Relaxed structures from a DFT study of Bi on Al's site in GaAl7N8 (Cm)

They can include metastable forms and reference structures, such as a clean host or a free molecule. Learned potentials proposed many of the starting structures, and made any amorphous part.

A periodic cell (Al55BiGa8N64, charge +2), relaxed in r2SCAN with forces of up to 0.12 eV/Å left:
128
Lattice="-10.0192 -6.2314 0.0014 10.0192 -6.2314 -0.0014 -0.0004 -6.2314 10.7936" pbc="T T T"
N -1.979 -6.232 0
Al 5.015 -6.22 -0.001
N -1.919 -3.113 0.006
Al -0.009 -3.128 0.001
Al -2.522 -10.9 0.913
N 0.422 -10.872 0.925
Bi 2.533 -10.906 0.905
Al -7.531 -7.879 0.928
N -4.391 -7.775 0.936
Al -2.505 -7.795 0.92
N 0.608 -7.825 0.922
Al 7.515 -7.788 0.919
Al 2.487 -7.695 0.926
N 5.628 -7.738 0.938
N -4.441 -4.705 0.924
Al -2.498 -4.67 0.911
Al 2.498 -4.678 0.91
N 5.615 -4.705 0.929
N 0.605 -4.642 0.928
N 0.608 -1.588 0.924
Al -5.014 -10.905 2.709
N -1.932 -10.901 2.713
N -6.916 -7.78 2.701
Al -5.005 -7.79 2.711
N -1.897 -7.801 2.704
Al -0.005 -7.789 2.708
N 3.102 -7.79 2.701
Al 5.011 -7.785 2.712
N 8.122 -7.785 2.704
Al 10.012 -7.793 2.708
N -1.914 -4.669 2.703
Al -0.006 -4.672 2.707
N 3.104 -4.677 2.699
Al -0.07 -10.903 2.779
Al -4.898 -4.676 2.754
N 3.189 -10.909 2.893
Al -2.51 -12.468 3.61
N 0.595 -12.459 3.598
Al -7.502 -9.358 3.609
N 0.629 -9.352 3.559
N -4.429 -9.345 3.602
Al -2.532 -9.341 3.605
N 5.623 -9.332 3.61
Al 7.527 -9.337 3.606
N -4.362 -6.249 3.576
Al -2.466 -6.241 3.611
N 0.59 -6.232 3.597
Al 2.493 -6.219 3.605
N 5.621 -6.232 3.564
N 0.623 -3.115 3.56
Al 2.481 -12.522 3.668
Al 2.505 -9.288 3.672
Ga -5.013 -12.462 5.404
N -1.901 -12.461 5.399
Al -0.002 -12.463 5.412
N 3.065 -12.465 5.421
N -6.914 -9.345 5.405
Al -5.006 -9.347 5.403
N -1.956 -9.349 5.396
Ga -0.011 -9.347 5.412
N 3.12 -9.345 5.422
Al 5.029 -9.343 5.411
N 8.07 -9.347 5.402
Ga 10.018 -9.348 5.4
Ga -5 -6.236 5.412
N -1.894 -6.231 5.407
Al 0.007 -6.23 5.402
N 3.051 -6.235 5.4
Al -2.496 -14.016 6.303
N 0.619 -13.988 6.32
Al 2.508 -14.023 6.304
Al -7.51 -10.902 6.294
N -4.396 -10.872 6.321
Al -2.503 -10.909 6.303
N 0.616 -10.937 6.322
Al 2.507 -10.902 6.315
N 5.628 -10.873 6.322
Al 7.522 -10.909 6.304
N -4.386 -7.824 6.32
Al -2.495 -7.786 6.304
N 0.619 -7.757 6.319
Al 2.508 -7.795 6.303
N 5.633 -7.818 6.319
N 0.62 -4.706 6.326
N -1.893 -14.023 8.098
Al -0.002 -14.012 8.09
N 3.119 -14.008 8.085
N -6.906 -10.902 8.107
Al -4.995 -10.905 8.092
N -1.89 -10.909 8.095
Al 0.005 -10.906 8.099
N 3.109 -10.902 8.099
Al 5.006 -10.904 8.095
N 8.12 -10.909 8.102
Al 10.011 -10.906 8.092
Al -4.999 -7.786 8.088
N -1.893 -7.779 8.098
Al -0.001 -7.795 8.089
N 3.12 -7.813 8.084
Al 5.021 -7.797 8.086
Al 2.483 -15.549 8.902
Al -7.511 -12.495 8.904
N -4.364 -9.346 8.937
Al -2.507 -15.579 8.983
N 0.595 -15.579 8.999
N -4.399 -12.466 8.976
Al -2.496 -12.465 8.975
N 0.619 -12.465 8.962
Al 2.516 -12.454 8.987
N 5.592 -12.464 8.993
Al 7.489 -12.462 8.977
Al 2.489 -9.358 8.982
Al -2.468 -9.345 8.98
N 0.586 -9.344 9.001
N 5.624 -9.348 8.956
N 0.628 -6.23 8.961
N 3.129 -15.406 10.696
N -6.842 -12.633 10.702
N -1.934 -15.575 10.792
Al -0.068 -15.517 10.757
Al -4.899 -12.504 10.77
Ga -0.019 -12.45 10.789
N 8.031 -12.464 10.787
N 3.107 -12.442 10.788
N 3.053 -9.371 10.781
Ga 5.008 -9.359 10.789
Ga -4.899 -9.303 10.767
Ga -0.076 -6.299 10.752

A periodic cell (Al55BiGa8N64), relaxed in r2SCAN:
128
Lattice="-10.0192 -6.2314 0.0014 10.0192 -6.2314 -0.0014 -0.0004 -6.2314 10.7936" pbc="T T T"
N 3.115 -6.202 0
Al 5.029 -6.223 0.002
N -1.91 -3.119 0.002
Al 0 -3.124 -0.001
Ga 5.018 -3.134 0.003
Al -2.431 -10.894 0.906
N 0.102 -10.864 0.915
Bi 2.434 -10.946 0.92
Al -7.497 -7.864 0.884
N -4.386 -7.778 0.943
Al -2.518 -7.783 0.911
N 0.606 -7.83 0.908
N 5.624 -7.751 0.939
Al 7.5 -7.801 0.911
Al 2.504 -7.727 0.894
N -4.43 -4.717 0.924
Al -2.511 -4.672 0.903
Al 2.505 -4.687 0.908
N 5.656 -4.71 0.922
N 0.61 -4.645 0.924
N 0.62 -1.586 0.909
Al -4.993 -10.908 2.693
Al -10.01 -7.782 2.694
N -6.919 -7.776 2.696
Al -5.013 -7.783 2.704
N -1.89 -7.81 2.696
Al 0.004 -7.803 2.694
N 3.097 -7.795 2.698
Al 5.003 -7.797 2.705
N 8.131 -7.785 2.696
N -1.904 -4.673 2.697
Al -0.001 -4.673 2.698
N 3.115 -4.68 2.697
N -1.991 -10.904 2.764
Al -0.119 -10.902 2.751
Al -4.929 -4.678 2.762
N 3.254 -10.906 3.021
Al -2.527 -12.48 3.613
N 0.591 -12.45 3.592
Al -7.495 -9.353 3.594
N 0.626 -9.362 3.554
N -4.447 -9.339 3.605
Al -2.554 -9.336 3.609
N 5.641 -9.324 3.61
Al 7.529 -9.338 3.595
N -4.346 -6.259 3.576
Al -2.464 -6.247 3.598
N 0.589 -6.237 3.589
Al 2.496 -6.227 3.591
N 5.606 -6.242 3.564
N 0.625 -3.114 3.552
Al 2.5 -12.483 3.662
Al 2.524 -9.327 3.666
N -1.907 -12.465 5.4
Al -0.004 -12.464 5.399
N 3.054 -12.484 5.438
N -6.922 -9.351 5.399
Al -5.016 -9.347 5.401
N -1.963 -9.346 5.396
Ga -0.013 -9.349 5.396
N 3.11 -9.33 5.438
Al 5.015 -9.345 5.399
N 8.069 -9.349 5.396
Ga -5.014 -6.239 5.397
N -1.898 -6.236 5.4
Al 0.004 -6.231 5.393
N 3.042 -6.233 5.392
Ga 4.996 -6.236 5.399
Ga -0.002 -3.12 5.39
Al -2.502 -14.018 6.298
N 0.608 -13.992 6.313
Al 2.497 -14.032 6.301
Al -7.516 -10.905 6.297
N -4.4 -10.874 6.313
Al -2.506 -10.908 6.3
N 0.614 -10.939 6.314
Al 2.51 -10.903 6.308
N 5.621 -10.876 6.312
Al 7.514 -10.912 6.293
N -4.393 -7.826 6.318
Al -2.503 -7.79 6.302
N 0.605 -7.756 6.312
Al 2.495 -7.791 6.295
N 5.629 -7.822 6.314
N 0.611 -4.708 6.322
N -1.895 -14.021 8.084
Al -0.002 -14.018 8.089
N 3.109 -14.012 8.065
N -6.909 -10.905 8.097
Al -4.999 -10.909 8.092
N -1.884 -10.907 8.086
Al 0.011 -10.907 8.094
N 3.101 -10.907 8.096
Al 4.995 -10.906 8.086
N 8.112 -10.912 8.09
Al 10.012 -10.909 8.098
Al -5.014 -7.797 8.089
N -1.896 -7.783 8.09
Al -0.001 -7.792 8.09
N 3.108 -7.824 8.051
Al 5.003 -7.794 8.083
Al 2.492 -15.548 8.932
Al -7.49 -12.514 8.927
N -4.358 -9.353 8.931
N 5.606 -9.349 8.943
Al -2.528 -15.573 8.962
N 0.586 -15.579 8.993
N -4.379 -12.468 8.957
Al -2.491 -12.463 8.97
N 0.625 -12.467 8.954
Al 2.527 -12.464 8.992
N 5.577 -12.466 8.978
Al 7.472 -12.469 8.966
Al 2.501 -9.355 8.987
Al -2.471 -9.348 8.981
N 0.591 -9.346 8.994
N 0.628 -6.234 8.955
N -6.771 -12.749 10.618
N -1.992 -15.526 10.749
N 3.154 -15.356 10.654
Al -0.117 -15.531 10.756
Al -4.934 -12.519 10.755
N -1.969 -12.458 10.786
Ga -0.012 -12.457 10.787
N 7.984 -12.501 10.758
N 3.058 -9.404 10.784
Ga -4.954 -9.319 10.766
Ga -0.106 -6.282 10.755

A periodic cell (Al55BiGa8N64, charge -2), relaxed in r2SCAN:
128
Lattice="-10.0192 -6.2314 0.0014 10.0192 -6.2314 -0.0014 -0.0004 -6.2314 10.7936" pbc="T T T"
Ga -4.995 -9.35 0.026
Ga 0.018 -6.242 0.004
Al 5.039 -6.223 0.017
N 3.121 -6.136 0.013
N 3.055 -3.104 0.014
Al -2.304 -10.893 0.905
N -0.188 -10.894 0.93
Al -2.505 -7.772 0.91
N 0.635 -7.838 0.913
Al 7.507 -7.813 0.916
Al -7.519 -7.736 0.924
N -4.369 -7.749 0.948
Al 2.556 -7.747 0.863
N -4.382 -4.7 0.924
Al -2.492 -4.668 0.904
N 0.62 -4.652 0.931
N 5.7 -4.697 0.922
Al 2.521 -4.639 0.914
N 0.581 -1.636 0.917
N 5.658 -7.741 0.965
Bi 2.23 -11.129 1.053
Al -4.96 -10.902 2.685
Al -10.012 -7.79 2.706
N -6.881 -7.814 2.723
Al -5.002 -7.777 2.708
N -1.869 -7.806 2.705
Al 0.03 -7.817 2.689
N 3.113 -7.778 2.699
Al 5.015 -7.795 2.706
N 8.135 -7.787 2.71
Al -4.911 -4.657 2.743
N -1.882 -4.67 2.705
Al 0.017 -4.677 2.701
N 3.136 -4.675 2.703
N -2.025 -10.903 2.826
Al -0.153 -10.942 2.778
N 3.318 -10.859 3.051
Al 2.468 -12.451 3.537
N 0.634 -9.385 3.55
Al -2.533 -12.485 3.634
N 0.537 -12.478 3.646
Al -7.474 -9.354 3.595
N -4.433 -9.331 3.615
Al -2.55 -9.329 3.626
Al 2.546 -9.317 3.638
N 5.669 -9.313 3.621
Al 7.542 -9.336 3.602
N -4.324 -6.247 3.571
Al -2.452 -6.243 3.601
N 0.603 -6.242 3.596
Al 2.517 -6.224 3.582
N 5.604 -6.243 3.579
N 0.637 -3.124 3.564
N -1.921 -12.472 5.428
Al -0.017 -12.476 5.425
N 3.033 -12.473 5.374
Ga 4.981 -12.466 5.376
N -6.919 -9.354 5.397
Ga -0.001 -9.353 5.394
N 8.075 -9.354 5.405
Al -5.015 -9.338 5.404
N -1.953 -9.336 5.413
N 3.109 -9.317 5.435
Al 5.013 -9.345 5.394
N -1.885 -6.23 5.405
Al 0.016 -6.233 5.398
N 3.044 -6.224 5.392
Ga 4.999 -6.231 5.406
Ga 0.004 -3.125 5.4
Al -2.504 -14.024 6.313
N 0.603 -14.001 6.321
Al 2.494 -14.011 6.26
Al -7.508 -10.895 6.304
N -4.392 -10.867 6.312
Al -2.5 -10.905 6.31
N 0.618 -10.941 6.316
Al 2.516 -10.908 6.286
N 5.618 -10.876 6.312
Al 7.512 -10.913 6.302
N -4.395 -7.814 6.319
Al -2.506 -7.78 6.308
N 0.616 -7.759 6.314
Al 2.506 -7.785 6.297
N 5.626 -7.824 6.322
N 0.617 -4.713 6.332
N 3.095 -13.986 7.999
Al -0.004 -17.14 8.116
Al -5.015 -14.013 8.099
N -1.879 -14.022 8.085
Al 0.019 -14.031 8.102
Al 4.981 -14.037 8.102
N -6.887 -10.892 8.079
Al -4.981 -10.897 8.098
N -1.853 -10.909 8.088
Al 0.038 -10.911 8.098
N 3.098 -10.894 8.087
Al 4.989 -10.903 8.09
N 8.107 -10.911 8.099
N -1.877 -7.779 8.083
Al 0.015 -7.787 8.096
N 3.11 -7.804 8.052
Al -7.47 -12.474 8.938
N -4.312 -9.352 8.908
N 5.602 -9.344 8.944
Al -2.529 -15.562 8.976
N 0.601 -15.586 8.997
Al 2.528 -15.531 8.957
N -4.346 -12.458 8.952
Al -2.467 -12.462 8.975
N 0.641 -12.472 8.96
Al 2.555 -12.471 9.001
N 5.567 -12.466 8.974
Al 7.458 -12.479 8.964
Al -2.452 -9.348 8.977
N 0.604 -9.347 8.993
Al 2.52 -9.336 9.004
N 0.638 -6.233 8.97
N 3.299 -15.139 10.515
N -6.721 -12.713 10.58
N -1.983 -15.479 10.733
N 7.961 -12.545 10.733
Al -0.078 -15.555 10.772
Al -4.922 -12.479 10.76
N -1.94 -12.447 10.791
N -1.896 -9.363 10.79
Al 0.005 -9.376 10.792
Ga -4.961 -9.306 10.762
Ga -0.127 -6.322 10.77

A periodic cell (Al55BiGa8N64, charge -1, atomic moments summing to 0.6 μB), relaxed in r2SCAN:
128
Lattice="-10.0192 -6.2314 0.0014 10.0192 -6.2314 -0.0014 -0.0004 -6.2314 10.7936" pbc="T T T"
Ga -4.991 -9.36 0.018
Ga 0.003 -6.235 0.001
N 3.124 -6.182 0.007
Al 5.046 -6.219 0.014
N -1.902 -3.126 0.001
Al 0.003 -3.133 0
N 3.06 -3.139 0.004
Al -2.329 -10.893 0.907
N -0.129 -10.879 0.924
Al -7.505 -7.801 0.904
N -4.383 -7.759 0.948
Al -2.519 -7.772 0.914
N 0.62 -7.836 0.913
Al 7.495 -7.81 0.915
Al 2.532 -7.748 0.883
N -4.4 -4.709 0.926
Al -2.501 -4.668 0.905
Al 2.518 -4.669 0.911
N 5.692 -4.702 0.924
N 0.617 -4.649 0.927
N 0.601 -1.61 0.914
Bi 2.284 -11.064 1.006
N 5.633 -7.753 0.952
Al -4.97 -10.906 2.688
Al -10.012 -7.785 2.701
N -6.901 -7.795 2.712
Al -5.01 -7.779 2.708
N -1.882 -7.804 2.704
Al 0.015 -7.809 2.693
N 3.101 -7.788 2.704
Al 5.005 -7.797 2.707
N 8.131 -7.783 2.703
Al -4.921 -4.666 2.749
N -1.892 -4.669 2.703
Al 0.008 -4.674 2.7
N 3.127 -4.678 2.702
N -2.022 -10.901 2.812
Al -0.154 -10.92 2.774
N 3.285 -10.88 3.025
Al -2.536 -12.482 3.628
N 0.564 -12.461 3.62
Al 2.486 -12.468 3.604
Al -7.483 -9.354 3.596
N 0.627 -9.375 3.552
N -4.445 -9.333 3.613
Al -2.559 -9.328 3.623
N 5.653 -9.319 3.616
Al 7.534 -9.334 3.6
N -4.338 -6.25 3.574
Al -2.461 -6.242 3.602
N 0.595 -6.238 3.595
Al 2.506 -6.226 3.588
N 5.601 -6.246 3.575
N 0.632 -3.118 3.56
Al 2.533 -9.322 3.654
N -1.915 -12.47 5.417
Al -0.011 -12.47 5.414
N 3.043 -12.479 5.41
N -6.922 -9.352 5.402
Ga -0.01 -9.35 5.397
Al -5.018 -9.342 5.405
N -1.96 -9.338 5.408
N 3.107 -9.326 5.437
Al 5.013 -9.345 5.397
N 8.071 -9.35 5.401
Ga -5.025 -6.234 5.388
N -1.893 -6.23 5.405
Al 0.008 -6.232 5.398
N 3.04 -6.228 5.395
Ga 4.994 -6.233 5.405
Ga 0.001 -3.12 5.397
Al -2.505 -14.02 6.308
N 0.607 -13.995 6.32
Al 2.498 -14.023 6.29
Al -7.515 -10.9 6.304
N -4.397 -10.87 6.314
Al -2.504 -10.906 6.306
N 0.613 -10.939 6.316
Al 2.509 -10.906 6.299
N 5.618 -10.875 6.314
Al 7.512 -10.909 6.3
N -4.396 -7.819 6.319
Al -2.506 -7.782 6.307
N 0.609 -7.758 6.315
Al 2.499 -7.79 6.298
N 5.625 -7.823 6.32
N 0.611 -4.71 6.328
N 3.103 -14.007 8.049
N -1.888 -14.019 8.085
Al 0.007 -14.025 8.097
N -6.9 -10.9 8.088
Al -4.992 -10.901 8.097
N -1.87 -10.906 8.09
Al 0.023 -10.908 8.098
N 3.096 -10.901 8.093
Al 4.988 -10.904 8.089
N 8.105 -10.909 8.098
Al 10.01 -10.908 8.107
Al -5.024 -7.799 8.095
N -1.889 -7.782 8.088
Al 0.005 -7.788 8.095
N 3.107 -7.812 8.055
Al 5.002 -7.786 8.093
Al -7.481 -12.492 8.935
N -4.343 -9.349 8.927
N 5.599 -9.347 8.941
Al -2.535 -15.563 8.97
N 0.589 -15.585 8.999
Al 2.507 -15.549 8.958
N -4.364 -12.461 8.957
Al -2.48 -12.461 8.975
N 0.633 -12.47 8.959
Al 2.54 -12.467 8.999
N 5.569 -12.465 8.976
Al 7.46 -12.475 8.965
Al -2.467 -9.347 8.983
N 0.597 -9.346 8.995
Al 2.51 -9.345 8.997
N 0.631 -6.231 8.966
N 3.2 -15.31 10.622
N -6.748 -12.717 10.604
N -2.001 -15.488 10.737
N 7.961 -12.535 10.741
Al -0.116 -15.534 10.763
Al -4.93 -12.493 10.761
N -1.955 -12.45 10.791
Ga -4.973 -9.322 10.772
Ga -0.131 -6.309 10.761

A periodic cell (Al55BiGa8N64, charge +1, atomic moments summing to 0.7 μB), relaxed in r2SCAN:
128
Lattice="-10.0192 -6.2314 0.0014 10.0192 -6.2314 -0.0014 -0.0004 -6.2314 10.7936" pbc="T T T"
Al 5.016 -6.222 0
N -1.916 -3.115 0.004
Al -0.006 -3.124 0
Al -2.505 -10.898 0.909
N 0.309 -10.865 0.922
Bi 2.511 -10.922 0.909
Al -7.516 -7.874 0.906
N -4.384 -7.778 0.939
Al -2.507 -7.791 0.917
N 0.607 -7.824 0.916
Al 7.509 -7.791 0.915
Al 2.494 -7.704 0.91
N 5.628 -7.742 0.937
N -4.439 -4.711 0.924
Al -2.508 -4.67 0.908
Al 2.501 -4.68 0.91
N 5.623 -4.707 0.927
N 0.607 -4.641 0.926
N 0.612 -1.586 0.917
Al 0.001 -14.019 2.702
Al -5.009 -10.906 2.704
N -1.953 -10.9 2.726
N -6.916 -7.778 2.698
Al -5.007 -7.786 2.707
N -1.893 -7.802 2.703
Al 0 -7.794 2.703
N 3.101 -7.791 2.699
Al 5.009 -7.79 2.708
N 8.126 -7.783 2.7
N -1.909 -4.669 2.701
Al -0.004 -4.671 2.702
N 3.107 -4.677 2.7
Al -0.084 -10.901 2.763
Al -4.916 -4.676 2.761
N 3.221 -10.906 2.974
Al -2.515 -12.469 3.608
N 0.594 -12.455 3.596
Al -7.499 -9.354 3.603
N 0.628 -9.354 3.558
N -4.435 -9.343 3.602
Al -2.539 -9.339 3.606
N 5.632 -9.327 3.611
Al 7.527 -9.335 3.601
N -4.355 -6.253 3.577
Al -2.466 -6.242 3.606
N 0.59 -6.232 3.594
Al 2.494 -6.223 3.598
N 5.616 -6.235 3.563
N 0.624 -3.113 3.557
Al 2.491 -12.502 3.667
Al 2.515 -9.305 3.671
N -1.903 -12.461 5.398
Al -0.002 -12.463 5.405
N 3.061 -12.475 5.431
N -6.916 -9.348 5.402
Al -5.009 -9.346 5.402
N -1.958 -9.347 5.396
Ga -0.01 -9.346 5.405
N 3.117 -9.335 5.432
Al 5.024 -9.342 5.406
N 8.07 -9.347 5.399
Ga -5.006 -6.236 5.406
N -1.895 -6.231 5.405
Al 0.006 -6.229 5.399
N 3.048 -6.232 5.396
Ga 5.003 -6.233 5.399
Ga -0.001 -3.118 5.397
Al -2.497 -14.015 6.301
N 0.614 -13.989 6.317
Al 2.504 -14.027 6.302
Al -7.512 -10.902 6.298
N -4.398 -10.872 6.317
Al -2.505 -10.908 6.301
N 0.617 -10.937 6.318
Al 2.511 -10.901 6.311
N 5.626 -10.873 6.318
Al 7.519 -10.909 6.3
N -4.388 -7.824 6.319
Al -2.498 -7.786 6.302
N 0.613 -7.755 6.317
Al 2.503 -7.792 6.299
N 5.634 -7.819 6.316
N 0.617 -4.706 6.324
N -1.893 -14.022 8.093
Al -0.001 -14.014 8.09
N 3.116 -14.005 8.072
N -6.907 -10.903 8.104
Al -4.997 -10.906 8.093
N -1.887 -10.908 8.09
Al 0.009 -10.905 8.096
N 3.107 -10.901 8.097
Al 5.003 -10.904 8.092
N 8.116 -10.909 8.098
Al 10.012 -10.907 8.095
Al -5.005 -7.789 8.088
N -1.894 -7.78 8.095
Al 0 -7.792 8.091
N 3.117 -7.819 8.066
Al 5.015 -7.795 8.084
Al 2.488 -15.543 8.914
Al -7.5 -12.506 8.914
N -4.362 -9.347 8.935
Al -2.513 -15.576 8.977
N 0.591 -15.578 8.995
N -4.388 -12.466 8.966
Al -2.494 -12.463 8.973
N 0.622 -12.464 8.958
Al 2.522 -12.456 8.988
N 5.587 -12.464 8.988
Al 7.484 -12.464 8.974
Al 2.496 -9.354 8.985
Al -2.47 -9.346 8.981
N 0.589 -9.344 8.997
N 5.618 -9.348 8.951
N 0.628 -6.231 8.959
N -6.803 -12.712 10.649
N 3.142 -15.356 10.663
N -1.955 -15.561 10.778
Al -0.083 -15.525 10.759
Al -4.916 -12.514 10.761
N -1.974 -12.461 10.791
Ga -0.016 -12.452 10.788
N 8.012 -12.474 10.777
N 3.109 -12.432 10.789
N 3.055 -9.388 10.783
Ga 5.009 -9.36 10.792
Ga -4.934 -9.308 10.766
Ga -0.085 -6.284 10.757

A periodic cell (Al27BiGa4N32, charge -2), relaxed in r2SCAN with forces of up to 0.37 eV/Å left:
64
Lattice="-5.0094 -6.2314 -5.3961 5.0094 -6.2314 5.3961 -5.0098 -6.2314 5.3975" pbc="T T T"
Al -5.021 -7.745 -2.721
N -4.398 -9.316 -1.904
Al -2.525 -9.299 -1.862
N -4.43 -6.198 -1.798
Al -2.528 -6.216 -1.727
N -6.884 -8.952 -0.249
N -1.975 -9.2 -0.123
Al -4.93 -12.412 -0.017
Ga -4.972 -9.368 -0.007
Al -0.091 -9.274 -0.05
Ga -0.044 -6.203 -0.023
Al -0.024 -3.081 -0.017
N -1.983 -6.228 0.069
N -1.917 -3.055 0.074
Bi -7.275 -10.945 0.91
N -4.114 -10.909 0.909
Al -2.185 -10.862 0.882
N -0.174 -10.826 0.895
Al -2.555 -7.787 0.879
N 0.601 -7.793 0.899
N -4.424 -7.721 0.917
Al -2.514 -4.639 0.898
N 0.583 -4.613 0.895
N 0.613 -1.556 0.896
N -1.893 -13.929 2.628
N -1.9 -7.838 2.612
N -6.929 -13.953 2.656
Al -5.027 -13.977 2.676
Al -4.925 -10.879 2.674
Al -0.081 -10.87 2.718
Al -5.028 -7.769 2.679
Al -0.014 -7.771 2.674
N -1.92 -4.644 2.698
Al -0.02 -4.64 2.677
N -1.959 -10.874 2.826
N -6.753 -10.881 3.185
Al -2.529 -15.482 3.498
Al -2.49 -6.282 3.496
N -4.386 -6.205 3.522
N 0.603 -6.195 3.524
Al 2.482 -6.212 3.543
N -4.434 -15.545 3.561
N -4.376 -12.474 3.567
Al -2.501 -12.441 3.619
N -4.408 -9.278 3.601
Al -2.526 -9.315 3.609
N 0.621 -9.316 3.556
Al 2.515 -9.3 3.678
N -1.745 -6.636 5.113
N 3.018 -6.288 5.289
N -1.915 -12.386 5.419
Al -0.025 -12.436 5.399
N -1.966 -9.384 5.407
Ga -0.031 -9.307 5.392
Ga 4.97 -6.217 5.354
Al -2.526 -13.933 6.266
Al -2.533 -10.887 6.298
N 0.608 -10.904 6.303
Al -2.514 -7.823 6.25
N 0.618 -7.744 6.319
Al 2.487 -7.73 6.282
N -1.919 -14.017 8.065
N -1.903 -10.877 8.075
Al -0.005 -10.875 8.08

A periodic cell (Al27BiGa4N32, charge +2), relaxed in HSE06:
64
Lattice="-5.0094 -6.2314 -5.3961 5.0094 -6.2314 5.3961 -5.0098 -6.2314 5.3975" pbc="T T T"
Al -5.004 -7.782 -2.701
N -4.376 -9.341 -1.86
Al -2.488 -9.356 -1.822
N -4.416 -6.223 -1.798
Al -2.527 -6.29 -1.726
N -6.897 -9.206 -0.083
Ga -4.909 -9.306 -0.029
N -1.946 -9.346 -0.005
Al -0.068 -9.289 -0.035
Al -4.999 -6.218 0.017
N -1.942 -6.237 0.032
Ga 0.002 -6.226 0.009
N -1.891 -3.107 0.035
Al 0.012 -3.119 0.014
Bi -7.503 -10.904 0.915
N -4.454 -10.932 0.919
Al -2.525 -10.9 0.904
N 0.437 -10.877 0.919
Al -2.502 -7.792 0.918
N 0.619 -7.832 0.914
N -4.388 -7.744 0.929
Al -2.497 -4.669 0.914
N 0.617 -4.645 0.921
N 0.618 -1.571 0.916
N -6.909 -14.006 2.7
Al -5.005 -14.013 2.7
N -1.887 -14.004 2.693
Al -4.907 -10.905 2.75
N -1.944 -10.9 2.7
Al -5.006 -7.792 2.7
N -1.886 -7.812 2.693
Al 0.009 -7.8 2.694
N -1.898 -4.669 2.718
Al 0.008 -4.672 2.695
Al -0.071 -10.902 2.771
N -6.845 -10.908 2.877
Al -2.527 -15.549 3.512
Al -2.501 -6.26 3.512
N -4.419 -15.578 3.602
N -4.377 -12.479 3.577
Al -2.49 -12.468 3.606
N 0.627 -9.356 3.561
N -4.409 -9.33 3.613
Al -2.515 -9.339 3.603
N -4.387 -6.23 3.567
N 0.602 -6.237 3.573
Al 2.495 -6.221 3.571
Al 2.508 -9.287 3.673
N -1.841 -6.369 5.318
N -1.891 -12.444 5.397
N -1.943 -9.366 5.391
Ga 0.001 -9.359 5.409
Al 0.104 -6.269 5.372
Ga 4.93 -6.294 5.352
N 3.009 -6.23 5.387
Al -2.512 -13.933 6.318
Al -2.5 -10.908 6.301
N 0.625 -10.932 6.324
Al -2.512 -7.87 6.319
N 0.621 -7.776 6.324
Al 2.505 -7.791 6.313
N -1.899 -14.025 8.096
N -1.892 -10.908 8.091
Al 0.002 -10.906 8.093

A periodic cell (Al27BiGa4N32, charge +1, net moment 1 μB), relaxed in HSE06:
64
Lattice="-5.0094 -6.2314 -5.3961 5.0094 -6.2314 5.3961 -5.0098 -6.2314 5.3975" pbc="T T T"
Al -4.998 -7.776 -2.704
N -4.375 -9.34 -1.868
Al -2.493 -9.349 -1.829
N -4.415 -6.218 -1.796
Al -2.514 -6.269 -1.722
N -6.876 -9.149 -0.118
Ga -4.931 -9.307 -0.031
N -1.966 -9.335 -0.02
Al -0.082 -9.297 -0.032
Al -5 -6.218 0.017
N -1.945 -6.245 0.048
Ga -0.002 -6.23 0.009
Al 0.011 -3.112 0.015
N -1.89 -3.096 0.053
Bi -7.515 -10.922 0.92
N -4.448 -10.935 0.92
Al -2.513 -10.899 0.901
N 0.32 -10.868 0.917
Al -2.511 -7.797 0.914
N 0.621 -7.834 0.911
N -4.39 -7.742 0.931
Al -2.492 -4.668 0.918
N 0.614 -4.644 0.919
N 0.624 -1.567 0.913
N -6.908 -14 2.697
Al -5.005 -14.012 2.7
N -1.882 -13.991 2.682
N -1.963 -10.901 2.714
Al -5.005 -7.791 2.702
N -1.883 -7.828 2.675
Al 0.011 -7.804 2.69
N -1.898 -4.669 2.72
Al 0.006 -4.672 2.695
Al -4.915 -10.904 2.76
Al -0.085 -10.9 2.757
N -6.803 -10.903 2.974
Al -2.516 -15.538 3.522
Al -2.486 -6.275 3.519
N -4.418 -15.575 3.602
N -4.369 -12.486 3.583
Al -2.489 -12.47 3.613
N 0.628 -9.357 3.563
N -4.4 -9.321 3.618
Al -2.513 -9.338 3.608
N -4.383 -6.23 3.566
N 0.61 -6.237 3.559
Al 2.496 -6.224 3.565
Al 2.521 -9.301 3.68
N -1.797 -6.452 5.262
N -1.89 -12.432 5.403
N -1.942 -9.382 5.396
Ga 0.001 -9.358 5.409
Al 0.095 -6.277 5.364
Ga 4.925 -6.277 5.359
N 2.994 -6.236 5.376
Al -2.503 -13.944 6.305
Al -2.502 -10.909 6.305
N 0.629 -10.932 6.325
Al -2.497 -7.861 6.3
N 0.627 -7.781 6.329
Al 2.504 -7.784 6.315
N -1.898 -14.027 8.096
N -1.887 -10.906 8.092
Al 0.01 -10.905 8.097
